DFT results

| formula | symmetry | case | method | Seebeck coefficient at 900 K and a carrier concentration of 1e+18 cm⁻³ [μV K⁻¹] | Seebeck coefficient at 900 K and a carrier concentration of 1e+19 cm⁻³ [μV K⁻¹] | Seebeck coefficient at 900 K and a carrier concentration of 1e+20 cm⁻³ [μV K⁻¹] | Seebeck coefficient at 900 K and a carrier concentration of 1e+21 cm⁻³ [μV K⁻¹] |
|---|---|---|---|---|---|---|---|
| CdSiN2 | I-42d | holes | HSE06 with spin–orbit coupling | 819 | 621 | 424 | 236 |